HSE06 on r2SCAN geometries predicts that an O atom (bonded to 3 In and 1 Ga; to 2 In and 1 Ga without the defect; 2.76 Å from the defect) at an O vacancy holding two H (charge 0; as two H on metals; the missing O was bonded to 2 In, 1 Ga and 1 Zn; nearest metals Ga at 1.8 Å, In at 2.2 Å, In at 2.3 Å, Zn at 2.3 Å and In at 3.6 Å) in non-crystalline InGaZnO₄ formed by cooling at 270 kelvin per picosecond (remark: such values missed their lab check; a learned potential made the glass) has a C_Q(¹⁷O) of 2.85 MHz.

HSE06 predicts that a molybdenum interstitial in GaN (spin state with total moment 2 μB for defect charge +2 and 1 μB for defect charge +1) (remark: such energies were too low in their lab check) has a vertical PL energy, conduction band electron captured by the defect at q = +2 of 0.13 eV, a vertical optical ionization energy, electron to the conduction band, initial charge state +1 of 1.45 eV, an E_em for hole capture at q = +1 (vertical, if radiative) of 1.77 eV and an E_opt (vertical), hole photoionization to the valence band from charge +2 of 3.09 eV.